Calculated properties

Calculations on bis(diethylamino)silane adsorbed on a full inhibitor layer of (dimethylamino)trimethylsilane (bound by SiMe3(NMe2) + H* → SiC3H9* + C2H7N; 0.7 per nm²) on SiOCH model surface of methylated a-SiO2 (2.8 Si-CH3/nm², 1.4 OH/nm²) (1.45 nm² surface unit cell) with transition-state theory on HSE06-D3(BJ)//r²SCAN+rVV10 (remark: not checked against measurements; one patch of a glass that a learned potential made; the slab may have a lower form; with estimated vibrations) yield a Arrhenius activation energy of molecular desorption (250 °C) of 0.76 eV, a log10 of the rate constant of molecular desorption in s⁻¹ (150 °C) of 9.8, a log10 of the rate constant of molecular desorption in s⁻¹ (250 °C) of 11.6 and a log10 of the rate constant of molecular desorption in s⁻¹ (350 °C) of 12.7.